NbSi2C3 [Cm], N substituting for C (next to 2 Nb and 2 Si), 1 in 15 / TM / average DOS within approximately ±0.4 eV of the Fermi level: 0.342 states/eV per atom
Mg5Ta4 [I4/mmm] / SG4 / average DOS within approximately ±0.4 eV of the Fermi level: 0.571 states/eV per atom
Pt5Pd [P4/mmm] / DFT-LDA / average DOS within approximately ±0.4 eV of the Fermi level: 1.610 states/eV per atom
GaInHf₄ [P4/mcc, #124], neutral V_In, 24 atoms per supercell / hybrid DFT (HSE06) / average DOS within approximately ±0.4 eV of the Fermi level: 0.676 states/eV per atom
NbZr₂Hf₂S₁₀ [P3m1, #156], neutral V_S (site 8 of 10), 45 atoms per supercell / rVV10 / average DOS within approximately ±0.4 eV of the Fermi level: 0.400 states/eV per atom
Hf2CSe [P63/mmc] / r²SCAN+SOC / average DOS within approximately ±0.4 eV of the Fermi level: 0.198 states/eV per atom
Ni₅Pd₂PtSi₄ [Pm, #6], As_Si (next to 5 Ni, 2 Pd and 2 Pt), site fraction 1/8 / optB86b-vdW / average DOS within approximately ±0.4 eV of the Fermi level: 0.257 states/eV per atom
W₃NbS₇Te [P3m1, #156], neutral V_S (site 1 of 7), 36 atoms per supercell / HSE06+D3(BJ) / average DOS within approximately ±0.4 eV of the Fermi level: 0.192 states/eV per atom